First-principles data

With r2SCAN meta-GGA, we obtain for ZnScNb$_{2}$N$_{5}$ (Cm) a ρ of 5.47 g cm⁻³, an energy above the lowest-energy combination of other phases of 121 meV atom⁻¹ and an energy of cohesion of 5.78 eV per atom.
Calculations on BaLaNbO5 (P21/c) with r2SCAN meta-GGA yield a ρ of 6.12 g cm⁻³, an energy above the lowest-energy combination of other phases of 0 meV atom⁻¹ and an energy of cohesion of 6.70 eV per atom.
Calculations on Ca$_{3}$Ti$_{3}$Cu$_{4}$ (P6$_{3}$/m) with r2SCAN meta-GGA yield a ρ of 3.93 g cm⁻³, an energy above the lowest-energy combination of other phases of 308 meV atom⁻¹, an energy of cohesion of 3.39 eV per atom and a DOS at the Fermi level of 0.66 per eV per atom.
Calculations on Fe2Co3Si (P-3m1) with r2SCAN meta-GGA yield a ρ of 7.85 g cm⁻³, an energy above the lowest-energy combination of other phases of 15 meV atom⁻¹, an energy of cohesion of 5.03 eV per atom and a DOS at the Fermi level of 0.22 per eV per atom.
With r²SCAN+rVV10, we obtain for YBi$_{2}$SbTe$_{6}$ (Pm) a ρ of 6.69 g cm⁻³, an energy above the lowest-energy combination of other phases of 16 meV atom⁻¹ and an energy of cohesion of 3.30 eV per atom.
Calculations on Nb$_{3}$CrMn$_{2}$C (Fd-3m) with r2SCAN meta-GGA yield a ρ of 7.58 g cm⁻³, an energy of cohesion of 5.49 eV per atom and a DOS at the Fermi level of 0.646 per eV per atom.
With r2SCAN meta-GGA, we obtain for ZnAl2Si2 (P2/c) a ρ of 3.34 g cm⁻³, an energy above the lowest-energy combination of other phases of 45 meV atom⁻¹, an energy of cohesion of 3.55 eV per atom and a DOS at the Fermi level of 0.21 per eV per atom.
Calculations on BaGe$_{2}$ (P4$_{3}$32) with r2SCAN meta-GGA yield a ρ of 5.60 g cm⁻³, an energy above the lowest-energy combination of other phases of 50 meV atom⁻¹ and an energy of cohesion of 3.85 eV per atom. In experiments on BaGe2 (orthorhombic BaSi2 type, Pnma), the density is 5.14 g/cm³.
Calculations on Sn$_{3}$MoO$_{6}$ (P6$_{3}$22) with r²SCAN+rVV10 yield a ρ of 5.56 g cm⁻³, an energy above the lowest-energy combination of other phases of 168 meV atom⁻¹ and an energy of cohesion of 5.00 eV per atom.
With r²SCAN+rVV10, we obtain for Nb$_{2}$O$_{4}$(SeO$_{3}$) (Cc) (spin polarization neglected) a ρ of 5.02 g cm⁻³ and an energy of cohesion of 5.85 eV per atom.
With r2SCAN meta-GGA, we obtain for La$_{6}$O$_{8}$(O$_{2}$) (C2/m) a ρ of 5.91 g cm⁻³, an energy above the lowest-energy combination of other phases of 70 meV atom⁻¹ and an energy of cohesion of 6.66 eV per atom.
Calculations on Mn$_{3}$Be (Pm-3n) with revTPSS yield a ρ of 7.47 g cm⁻³ and a DOS at the Fermi level of 0.76 per eV per atom.